| crystal | symmetry | case | method | remark | result |
|---|---|---|---|---|---|
| (100) InPdCa<sub>4</sub> surface | C2/c | 8.5 Å thick layer | PBEsol | - | calculated band-gap energy 0.00 eV |
| Cs4Pb2Cl4I3Br | Amm2 | - | LDA | doubtful: it includes the strain energy of another functional's geometry | energy of mixing ΔE<sub>mix</sub> (reference states: Cs<sub>2</sub>PbCl<sub>2</sub>Br<sub>2</sub> and Cs<sub>2</sub>PbCl<sub>2</sub>I<sub>2</sub>, both in space group I4/mmm) 1.887 meV atom⁻¹ |
| Sr2CoO2Br2 | I4/mmm | Cl substituting for O, 1 in 10 | HSE06+D3(BJ) | - | substitution energy E<sub>sub</sub> 3.12 eV |
| Y10In3Te3 | P-62m | - | r²SCAN | - | a 8.992 Å; c-axis length 6.460 Å |
| Sn<sub>3</sub>FeLa | I4mm | - | PBEsol | - | density of states within about 0.2 eV of the Fermi energy 0.556 states/eV per atom; G<sub>Hill</sub> 37.45 GPa; isotropic Young's modulus in the Voigt–Reuss–Hill (VRH) scheme 97.59 GPa; C11 149.8 GPa; C12 44.78 GPa; C13 57.98 GPa |
| (10-10) ThNF surface | R-3m | 3.4 Å thick layer | HSE06 | - | CBM depth below vacuum 3.19 eV |
| In<sub>9</sub>Y<sub>2</sub>La | P4/mmm | - | HSE06 | - | density of states within about 0.4 eV of the Fermi energy 0.376 states/eV per atom |
| (100) Ti<sub>2</sub>HfO surface | Cmmm | 4.6 Å thick layer | HSEsol+SOC | - | work function φ 3.98 eV |
| Al<sub>2</sub>InPd<sub>8</sub> | P-1 | neutral vacant Pd site (next to 3 Al, 1 In and 9 Pd), 33 atoms per supercell, pure elements as reference | PBEsol | - | formation energy E<sub>f</sub> 1.54 eV |
| (001) Fe<sub>2</sub>GeO<sub>5</sub> surface | Cmcm | 14.2 Å thick layer | PBEsol | - | magnetic moment 1.03 μ_B/atom |
| Y2Sc4InN7 | C2/m | neutral Y vacancy, 42-atom cell, from the pure elements | r²SCAN+rVV10 | - | formation energy E<sub>f</sub> 9.66 eV |
| (110) AgPdSc<sub>2</sub> surface | Fm-3m | 9.4 Å thick layer | r²SCAN | - | work function φ 3.50 eV |
| (100) CaBaSi surface | Pnma | 16.9 Å thick layer | HSE06 | - | CBM depth below vacuum 3.58 eV |
| Nb<sub>3</sub>S<sub>4</sub> | P-3m1 | Mo-on-Nb substitution (site 1 of 2), site fraction 1/12 | HSE06+D3(BJ) | - | substitution energy E<sub>sub</sub> 1.54 eV |
| Sr<sub>2</sub>BaTe<sub>3</sub> | C2/c | - | HSE06 | - | G<sub>Hill</sub> 19.97 GPa; isotropic Young's modulus in the Voigt–Reuss–Hill (VRH) scheme 49.76 GPa; ν<sub>H</sub> 0.246; longitudinal wave velocity of the polycrystalline aggregate 3.493 km/s; polycrystalline shear wave velocity 2.027 km/s; elastic-constant Debye temperature T<sub>D</sub> 196.4 K |
| (100) Cu<sub>3</sub>Ag<sub>5</sub> surface | I4mm | 7.9 Å thick layer | MACE-MPA-0 (machine-learned potential) | - | surface formation energy 0.89 J/m2 |